Calculated properties

According to r2SCAN, a Si dangling bond (backed by three Si) with added SH near the interface of HfSiO4 on Si(001) (0.6 Å into the Si from interface 2, the lower (001) face of Si against HfSiO4) (remark: one site in one model; its depth differs with its charge; this method missed its lab check) has a S-H bond length, charge state 0 of 1.345 Å, a harmonic S–H stretching wavenumber in charge state 0 of 2657 1/cm, an anharmonic ν̃(S–H) stretch, charge state 0 of 2559 1/cm, a harmonic S-D stretch wavenumber at charge state 0 of 1908 1/cm and a S-D local vibrational mode (LVM) frequency with anharmonic correction, charge state 0 of 1857 1/cm.